amorphous In-Zn oxide (In:Zn = 1:2), In atom (bonded to 5 O; to 6 O without the defect; 2.93 Å from the defect) at an O vacancy (charge 0; the missing O was bonded to 4 In; nearest metals In at 1.7 Å, In at 1.8 Å, In at 2.5 Å, Zn at 2.9 Å and In at 2.9 Å)
functional: HSE06 on r²SCAN geometries
remark: such values missed their lab check, which had only other elements; a learned potential made the glass; includes a lasting rearrangement of the glass
¹¹⁵In nuclear quadrupole coupling constant (C_Q): 220 MHz

amorphous InZnO_x (In/Zn = 1/1), In atom (bonded to 5 O; 3.82 Å from the defect) at an O vacancy (charge 0; the missing O was bonded to 2 In and 3 Zn; nearest metals Zn at 1.7 Å, In at 2.0 Å, Zn at 2.2 Å, Zn at 2.6 Å and In at 2.6 Å)
functional: LAK on r²SCAN geometries
remark: such values missed their lab check, which had only other elements; a learned potential made the glass
¹¹⁵In nuclear quadrupole coupling constant (C_Q): 237 MHz

a-InGaZnO4 at a low density of 5.24 g/cm³, In atom (bonded to 5 O; 3.51 Å from the defect) at interstitial H (charge -1; as H on metal; nearest metals Zn at 1.6 Å, Zn at 1.7 Å, Ga at 2.7 Å, Zn at 3.1 Å and In at 3.1 Å)
functional: DFT-r2SCAN
remark: such values missed their lab check, which had only other elements; a learned potential made the glass; usually not the lowest form at this charge
¹¹⁵In nuclear quadrupole coupling constant (C_Q): -296 MHz
asymmetry η_Q of the quadrupole coupling tensor: 0.64

amorphous InGaO_x (In/Ga = 3/1), In atom (bonded to 6 O; to 5 O without the defect; 3.07 Å from the defect) at an O vacancy (charge +2; the missing O was bonded to 2 In and 1 Ga; nearest metals In at 2.1 Å, Ga at 2.4 Å, In at 2.8 Å, In at 3.1 Å and In at 3.5 Å)
functional: HSE06 on r²SCAN geometries
remark: such values missed their lab check, which had only other elements; a learned potential made the glass; includes a lasting rearrangement of the glass
¹¹⁵In nuclear quadrupole coupling constant (C_Q): 232 MHz

amorphous mixed oxide of indium, gallium and zinc in the atomic proportions 4:2:3, In atom (with a share of the trapped electrons; neighbours O at 2.13, 2.14, 2.14 and 2.32 Å; nearest metal Ga at 2.61 Å; 4.18 Å from the defect) at interstitial H (charge -1; as a hydroxyl; nearest metals Zn at 2.3 Å, Ga at 2.3 Å, Zn at 2.6 Å, Zn at 2.7 Å and In at 2.7 Å)
functional: DFT-r2SCAN
remark: such values missed their lab check, which had only other elements; a learned potential made the glass; metals trap two of the electrons, and in HSE06 such forms are almost never as stable as charge +1
¹¹⁵In nuclear quadrupole coupling constant (C_Q): -258 MHz
asymmetry η_Q of the quadrupole coupling tensor: 0.25

amorphous InZnO_x (In/Zn = 5/1), In atom (bonded to 5 O; 2.15 Å from the defect) at an O vacancy (charge +2; the missing O was bonded to 4 In; nearest metals In at 2.1 Å, In at 2.2 Å, In at 2.3 Å, In at 2.3 Å and In at 3.4 Å)
functional: LAK on r²SCAN geometries
remark: such values missed their lab check, which had only other elements; a learned potential made the glass; includes a lasting rearrangement of the glass
¹¹⁵In nuclear quadrupole coupling constant (C_Q): 239 MHz

amorphous In-Ga-Zn oxide (In:Ga:Zn = 1:1:4), In atom (bonded to 5 O at 2.06 to 2.38 Å), defect-free, quenched sample 1
functional: LAK on r²SCAN geometries
remark: such values missed their lab check, which had only other elements; a learned potential made the glass
¹¹⁵In nuclear quadrupole coupling constant (C_Q): 155 MHz

amorphous mixed oxide of indium, gallium and zinc in the atomic proportions 3:1:1, In atom (bonded to 5 O and 1 H; to 6 O without the defect; 1.98 Å from the defect) at an O vacancy holding one H (charge +1; as H on metal; the missing O was bonded to 3 In; nearest metals In at 2.0 Å, In at 2.1 Å, In at 2.2 Å, In at 3.2 Å and Ga at 3.6 Å)
functional: HSE06 on r²SCAN geometries
remark: such values missed their lab check, which had only other elements; a learned potential made the glass
¹¹⁵In nuclear quadrupole coupling constant (C_Q): 172 MHz

amorphous mixed oxide of indium, gallium and zinc in the atomic proportions 1:3:2, In atom (bonded to 5 O; to 6 O without the defect; 2.40 Å from the defect) at an O vacancy (charge +2; the missing O was bonded to 1 In, 1 Ga and 1 Zn; nearest metals In at 2.4 Å, Zn at 2.4 Å, Ga at 3.2 Å, Ga at 3.3 Å and In at 3.4 Å)
functional: HSE06 on r²SCAN geometries
remark: such values missed their lab check, which had only other elements; a learned potential made the glass; includes a lasting rearrangement of the glass
¹¹⁵In nuclear quadrupole coupling constant (C_Q): -160 MHz

amorphous In-Ga-Zn oxide (In:Ga:Zn = 1:1:2), In atom (bonded to 6 O at 2.09 to 2.27 Å), defect-free, quenched sample 1
functional: r²SCAN with semicore states
remark: such values missed their lab check, which had only other elements; a learned potential made the glass
¹¹⁵In nuclear quadrupole coupling constant (C_Q): 232 MHz

amorphous In-Ga-Zn oxide (In:Ga:Zn = 2:2:1), In atom (bonded to 5 O at 2.03 to 2.26 Å), defect-free, quenched sample 1
functional: DFT-r2SCAN
remark: such values missed their lab check, which had only other elements; a learned potential made the glass
¹¹⁵In nuclear quadrupole coupling constant (C_Q): -163 MHz
asymmetry η_Q of the quadrupole coupling tensor: 0.32

amorphous mixed oxide of indium, gallium and zinc in the atomic proportions 4:1:1, In atom (with a share of the trapped electrons; neighbours O at 2.17, 2.24, 2.39 and 2.42 Å; nearest metal In at 3.04 Å; 3.83 Å from the defect) at interstitial H (charge -1; as a hydroxyl; nearest metals Ga at 2.4 Å, In at 2.6 Å, In at 2.7 Å, In at 2.8 Å and In at 3.2 Å)
functional: DFT-r2SCAN
remark: such values missed their lab check, which had only other elements; a learned potential made the glass; metals trap two of the electrons, and in HSE06 such forms are almost never as stable as charge +1; includes a lasting rearrangement of the glass; the sign means little, as η is near 1
¹¹⁵In nuclear quadrupole coupling constant (C_Q): 223 MHz
asymmetry η_Q of the quadrupole coupling tensor: 0.88